{"formula": "bare Ru(0001)", "case": "C atom (bonded to N and 3 C) of intact adsorbed tBuNH2, coverage 0.99 per nm²", "xc": "r2SCAN+rVV10", "bond length C-N [Å]": 1.50, "shortest bond length C-C [Å]": 1.52, "longest bond length C-C [Å]": 1.53, "height above the adsorbate-free surface's top heavy atom [Å]": 3.3}
{"formula": "aluminum nitride", "case": "nitrogen–aluminum divacancy, -1 charge state, S = 1/2, symmetry close to Cs", "xc": "DD-PBE0 on HSE06 geometries", "net spin on all the Al atoms [electrons]": 0.72, "net spin on all the N atoms [electrons]": 0.28}
{"formula": "reactant complex of the gas-phase abstraction Ru(C2H5)Cp(CO)2 + Cl → Ru(C2H4)Cp(CO)2 + HCl", "case": "multiplicity: doublet", "xc": "r2SCAN-D4//ωB97X-D3(BJ)", "remark": "not checked against measurements", "enthalpy at 298 K relative to the separated reactants [kJ/mol]": -105.1}
{"formula": "hydroxylated monoclinic HfO₂(-111) with terminal and bridging OH densities of 2.3 and 2.3 nm⁻² respectively", "case": "band of the Si-C stretch of CH3 bonded to Si (mixed with the rock of CH3 bonded to Si; 2 modes per cell) at the reacting site after the step O-H* + SiMe2(NMe2)2 → O-SiMe2(NMe2)* + HNMe2, 1.3 nm² supercell", "xc": "PBEsol", "remark": "not checked against measurements; the product may have lower forms", "infrared intensity (per cell, field normal to the surface) [km/mol]": 5.8}
{"formula": "BaRh2B2", "sg": "I4/mmm", "case": "r2SCAN structure", "xc": "PBEsol + Boltzmann transport with a constant mean free path", "remark": "not checked against measurements", "transverse orbital magnetoresistance Δρ/ρ (averaged over three axes, with field times mean free path at 100 T nm) [%]": 2.3, "transverse orbital magnetoresistance Δρ/ρ (averaged over three axes, with field times mean free path at 1000 T nm) [%]": 67, "longitudinal orbital magnetoresistance Δρ/ρ (averaged over three axes, with field times mean free path at 100 T nm) [%]": 0.74, "longitudinal orbital magnetoresistance Δρ/ρ (averaged over three axes, with field times mean free path at 1000 T nm) [%]": 13}
{"formula": "elementary step Hf(NH)Cl* → HfNCl* + H* at the Hf/N-terminated (100) surface of HfN", "xc": "rev-vdW-DF2", "remark": "this method puts whole depositions too far uphill; the program warned about an electronic state", "reaction energy (each species adsorbed separately) [eV]": 0.51}
{"formula": "polar orthorhombic (Pca21) HfO2 with Mg on 3.12% of the cation sites and compensating vacancies on 1.56% of the O sites", "case": "(001) film at +1% biaxial strain, one quasi-random Hf31MgO63 cell, lowest unconstrained path found for polarization reversal in 32 formula units", "xc": "LDA", "remark": "not checked against measurements; the path passes a structure below both polar states", "switching barrier [meV per formula unit]": 33.2}
{"formula": "fluorine incorporated in place of oxygen in a low-density amorphous InGaZnO₄ network (mass density 5.53 g/cm³)", "case": "O site with Ga–O = 1.83 Å, Zn–O = 1.98, 2.49 Å and In–O = 2.16 Å before defect formation", "xc": "HSE06", "remark": "a learned potential made the glass; not checked against measurements; one site in one model", "reaction energy of filling the O vacancy (negative if favourable) (from ½F2, charge 0 when empty and +1 when filled, Fermi level at the conduction band minimum) [eV]": -4.36, "reaction energy of filling the O vacancy (negative if favourable) (from ½F2, charge +2 when empty and +1 when filled, Fermi level at the conduction band minimum) [eV]": -5.33}
{"formula": "Al₃Sc(111) slab with Al/Sc termination carrying adsorbed Al(N(CH₃)₂)(C₂H₅)₂", "xc": "rev-vdW-DF2", "zero-point energy change on adsorption [eV]": 0.01, "net Bader charge on the adsorbate [e]": -0.49, "work function change on adsorption (one adsorbate per 1.16 nm²) [eV]": -0.57, "highest harmonic wavenumber of the adsorbate [cm-1]": 3001}
{"formula": "wurtzite GaN alloyed with Mg and Mo at 12.5% and 4.17% of the cation sites, respectively", "case": "fully relaxed, single Ga₄₀Mg₆Mo₂N₄₈ SQS", "xc": "r2SCAN+rVV10", "volume per cation site [Å³]": 23.21, "c/a ratio": 1.615, "mean internal parameter u": 0.3790}
{"formula": "C", "sg": "Fd-3m", "case": "Se on C's site, in its lowest form at each charge", "xc": "HSE06", "transition level above the valence band top at a hydrostatic volume change of -1.5% (+1/0) [eV]": 3.922, "transition level above the valence band top at a hydrostatic volume change of +1.5% (+1/0) [eV]": 3.840, "transition level above the valence band top at -2% biaxial strain in the (001) plane in the most favourable orientation (+1/0) [eV]": 3.770, "transition level above the valence band top at +2% biaxial strain in the (001) plane in the most favourable orientation (+1/0) [eV]": 3.269, "transition level above the valence band top at -1% strain under uniaxial stress along [110] in the most favourable orientation (+1/0) [eV]": 3.795}
{"formula": "Ta atom dissolved interstitially in amorphous Ta₃₆Si₁₄N₅₀", "case": "largest interstitial voids as initial sites, relaxed, arithmetic mean over sites", "xc": "r2SCAN", "remark": "not checked against measurements; a learned potential made the glass; the glass settled further at some sites", "solution energy (against bulk Ta) [eV]": -0.37}
{"formula": "aqueous cleavage of the As-O bond of As(OH)2-OAs(OH)2 (a cluster model of the native oxide of a III-V compound of As) by F⁻", "case": "3 additional explicit H₂O, etchant at 1 mol L⁻¹, associative reaction path", "xc": "ωB97M-V/SMD//B3LYP-D4", "remark": "this method missed its lab check", "Gibbs energy of the reactant complex relative to the separated reactants (25 °C) [kJ/mol]": 16.2, "Gibbs energy of the intermediate relative to the separated reactants (adduct, 25 °C) [kJ/mol]": 54.5, "Gibbs energy of the second transition state relative to the separated reactants (As-O breaks, 25 °C) [kJ/mol]": 63.3, "Gibbs energy of the product complex relative to the separated reactants (25 °C) [kJ/mol]": 36.1}
{"formula": "metal-insulator-metal stack of monoclinic (010) HfO₂ with (001) TiN electrodes and an additional oxygen dose of 7.5 × 10¹⁴ atoms/cm²", "case": "O atom (bonded to 1 Si at 1.73 Å and 3 Hf at 2.26 to 2.27 Å; bonded to the added Si; 4.4 Å into the monoclinic HfO2(010) from the electrode's outer plane) at Si on Hf's site (3.4 Å into the monoclinic HfO2(010) from the electrode's outer plane) in a stack", "xc": "PBEsol ΔSCF on r2SCAN geometries", "remark": "atoms' shifts narrowly missed their lab check; one small model of the interface; the oxide's binding energies are probably too high", "core-level O 1s binding energy (from the Fermi level, calibrated to one measured line) [eV]": 531.72}
{"formula": "gas-phase dissociation CH2FCH2F⁺ → CH2F⁺ + CH2F", "case": "parent molecule: 1,2-difluoroethane", "xc": "ωB97M-V//ωB97X-D3(BJ)", "remark": "not checked against measurements", "dissociation energy at 0 K [eV]": 1.63}
{"formula": "CNH₂* dissociation into NH₂* and C* on the Al-terminated γ-TiAl(110) surface", "xc": "r2SCAN+rVV10//rev-vdW-DF2", "remark": "not checked against measurements; the slab's lower magnetic state isn't used", "reaction energy (each species adsorbed separately) [eV]": -0.80}